Simulation summary

Compound	Functional	Remark	Result
dissociative ionization of gaseous BCl3(NH3) to BCl3⁺ + NH3 + 2e⁻ by electron impact	CCSD(T)//ωB97X-D3(BJ)	not checked against measurements	thermochemical reaction threshold ΔE(0 K) 12.54 eV
reaction Ta(N(CH3)2)* → Ta(CH3NCH2)* + H* on N-terminated ε-TaN(10-11)	optB88-vdW//rev-vdW-DF2	this method puts whole depositions too far uphill	reaction energy at infinite separation of the adsorbed species -1.02 eV